DFT results

Pd-Au-Sn compound PdAu<sub>4</sub>Sn (space group C2/m) | r2SCAN+SOC | volume: 17.7 Å³ per atom
cesium strontium hydride (Cs<sub>2</sub>SrH<sub>4</sub>) (space group I4/mmm) | r2SCAN meta-GGA | calculated minimum direct band gap: 3.273 eV
calcium iridium oxide (CaIr<sub>2</sub>O<sub>6</sub>) (space group P-31m) | MACE-MPA-0 (machine-learned potential) | volume: 13.6 Å³ per atom
titanium indium nitride (TiIn<sub>4</sub>N<sub>5</sub>) (space group I-4m2) | r2SCAN meta-GGA | lowest Γ-point phonon frequency excluding acoustic modes (imaginary reported as negative): 71.87 cm^-1
Ba<sub>2</sub>InO<sub>3</sub>F (space group P4/nmm), (001) in-plane biaxial strain of +2% | PET-OMAD-S (machine-learned potential) | volume: 17.5 Å³ per atom
potassium rubidium aluminum sulfide (KRbAl<sub>2</sub>S<sub>4</sub>) (space group Pm) | SG4 | mean clamped-ion dielectric constant: 3.178 | mean long-wavelength refractive index: 1.783
Ca-Zn compound Ca<sub>3</sub>Zn (space group P-6m2) | BEEF-vdW | lowest Γ-point phonon frequency excluding acoustic modes (imaginary reported as negative): 57.10 cm^-1
TiReS<sub>3</sub>Se (space group P3m1) | r2SCAN+D3(BJ) | ΔH<sub>f</sub>: -0.89 eV atom⁻¹